Calculated properties

At the DD-PBE0 on HSE06 geometries level, the La_Hf-Mg_Hf associate in polar orthorhombic HfO2 [Pca21] (charge 0, spin 1/2, about C1 symmetry, nucleus: O with 2 Hf at 2.03 Å and 1 La at 2.37 Å, 2.54 Å from the atom with the most spin) (remark: the electron may be partly the host's own; the sign means little, as η is near 1) shows an e²qQ/h for ¹⁷O of 1.06 MHz.